Simulation summary

r2SCAN+rVV10 run on tin-doped tetragonal HfO2 (P42/nmc) with 3.12% of cation sites taken by Sn and 3.12% of O sites empty without charge compensation, stress-free, one quasi-random Hf31SnO62 cell finished: Sn effective coordination number = 3.6, mean bond length around Sn = 2.344 Å, Hf effective coordination number = 6.4, mean bond length around Hf = 2.125 Å, O effective coordination number = 3.3, mean bond length around O = 2.129 Å
r2SCAN+rVV10 run on t-phase ZrO2 (space group P42/nmc) with 3.12 cation% Sn, stress-free, one quasi-random Zr31SnO64 cell finished: Sn effective coordination number = 5.2, mean bond length around Sn = 2.052 Å, Zr effective coordination number = 6.6, mean bond length around Zr = 2.154 Å, O effective coordination number = 3.3, mean bond length around O = 2.152 Å